Crystal, Case, Theory, Result
metathesis reaction NbI₅ + TiCl₄ → NbClI₄ + TiCl₃I in the gas phase, -, ωB97X-D3(BJ), Nb-I distance (reacting bond in the first reactant) 2.60 Å; Nb-I Mayer bond order (reacting bond in the first reactant) 1.27; Hirshfeld charge on the Nb in the first reactant 0.46 e; Ti-Cl distance (reacting bond in the second reactant) 2.16 Å; Ti-Cl Mayer bond order (reacting bond in the second reactant) 1.20; Hirshfeld charge on the Ti in the second reactant 0.42 e
the transition state of the gas-phase protolysis NbI5 + HN(CH3)2 → Nb(N(CH3)2)I4 + HI, "singlet path, step 2 of 2", ωB97X-D3(BJ), Nb-I distance (bond that the reaction breaks) 4.36 Å; Nb-I Mayer bond order (bond that the reaction breaks) 0.10; H-N distance (bond that the reaction breaks) 1.38 Å; H-N Mayer bond order (bond that the reaction breaks) 0.27; Nb-N distance (bond that the reaction forms) 2.06 Å; Nb-N Mayer bond order (bond that the reaction forms) 0.83